Within PET-OMat-S (machine-learned potential), NbTaTiC3 (#99) is found to have a wavenumber of the lowest-lying optical phonon at the Brillouin zone centre (negative if imaginary) of 86.89 cm⁻¹.
Within r2SCAN+rVV10, CuNiS2 (#115) is found to have an atomic volume of 17 Å³/atom.